LAK + Landauer transport run on Σ9 (221)[1-10] symmetric tilt grain boundary in L12 Al3Sc (remark: the same calculation in r2SCAN missed its lab check on pure metals' clean boundaries) finished: specific resistance = 1.77 fΩ m², mean electron reflection probability = 49.6 %, Landauer conductance per area = 0.2811 ×10¹⁵ S/m²
HSE06-D3(BJ)//r2SCAN+rVV10 run on hydroxylated β-Ga2O3(010), with 5.8 terminal OH and 5.8 bridging OH per nm², etch step *Ga + *OH + HCl(g) → *Ga-Cl + H2O(g) (HCl turning OH into H2O), 1.37 nm² slab model (remark: not checked against measurements; no saddle was found) finished: overall barrier (largest rise from any state to a later one, desorption included) = 0.76 eV
transition-state theory on ωB97M-V//r2SCAN+rVV10 run on amorphous TiO2 surface bearing 4.1 OH groups per nm², reaction O-H* + hexyne → O-(hexyne·H)* (hexyne = 3-hexyne), surface cell area 1.46 nm², p = 10 Pa (remark: r2SCAN+rVV10 missed its lab check on sticking probabilities; one patch of a glass that a learned potential made; the product can fall back, so it assumes a further step that takes 1 s; the saddle may be that of another motion) finished: log10 of the net rate per site in s⁻¹, ignoring competing reactions (150 °C) = -4.7, log10 of the net rate per site in s⁻¹, ignoring competing reactions (250 °C) = -4.5, log10 of the net rate per site in s⁻¹, ignoring competing reactions (350 °C) = -6.0, log10 of the net rate per site in s⁻¹, ignoring competing reactions (450 °C) = -7.3
ωB97M-V/SMD//B3LYP-D4 run on aqueous oxidation of the Si-Si bond of Si(SiH3)F2-SiH3 (a cluster model of silicon) by H2O2 with H3O⁺, 3 additional explicit water molecules, 1 M preassociated etchant, stepwise oxidation (remark: this method missed its lab check) finished: electronic energy of the reactant complex relative to the separated reactants = -29.3 kJ/mol, electronic energy of the first transition state relative to the separated reactants (Si-O forms and H transfer) = -7.7 kJ/mol, electronic energy of the intermediate relative to the separated reactants (adduct) = -7.6 kJ/mol, electronic energy of the second transition state relative to the separated reactants (Si-O forms, Si-Si breaks, O-O breaks and H transfer) = 29.0 kJ/mol, electronic energy of the product complex relative to the separated reactants = -593.4 kJ/mol
RPBE run on coherently strained Ni on Rh(110) (remark: the same calculation in r2SCAN+rVV10 missed its lab check on wetting) finished: energy per atom to add monolayer 1 from the unstrained bulk metal (negative if it wets) = -0.08 eV, energy per atom to add monolayer 2 from the unstrained bulk metal = 0.19 eV, change in surface energy from the first monolayer, against the bulk metal = -0.12 J/m², binding energy per atom of the first monolayer against free atoms (positive if bound) = 4.21 eV, energy per atom to bury the first monolayer under the substrate's top layer = 0.22 eV
HSE06 on r2SCAN geometries run on amorphous InGaZnO4 quenched at 3 K/ps, In atom (neighbours O at 2.10, 2.16, 2.19, 2.25, 2.25 and 2.43 Å; nearest metal In at 3.10 Å; 2.49 Å from the defect) at interstitial H (charge 0; as H on metal; nearest metals Zn at 1.8 Å, Zn at 1.9 Å, In at 2.5 Å, Ga at 2.8 Å and Zn at 3.4 Å) (remark: a learned potential made the glass; the structure isn't a minimum in HSE06; this method's Ga and In couplings were 30 to 70% too small in two measured radicals; the isotropic part lacks core polarization; this form is never the stable one in HSE06) finished: isotropic ¹¹⁵In hyperfine coupling = -96.1 MHz, principal ¹¹⁵In hyperfine value (smallest in size) = -94.5 MHz, principal ¹¹⁵In hyperfine value (middle in size) = -95.1 MHz, principal ¹¹⁵In hyperfine value (largest in size) = -98.8 MHz
ωB97M-V//ωB97X-D3(BJ) run on gas-phase dissociative electron attachment e⁻ + InH2(OSiMe3) → InH2⁻ + OSiMe3 (remark: not checked against measurements) finished: thermochemical threshold energy at 0 K = 2.76 eV
r2SCAN+rVV10 run on Cu(111) with an adatom, reaction Cu(hfac)(PMe3)* → Cu(hfac)(PMe3)(g) at the added Cu atom (originally bonded to 3 Cu), 1.37 nm² cell (remark: not checked against measurements; a state may be metastable) finished: desorption energy of the etch product = 2.10 eV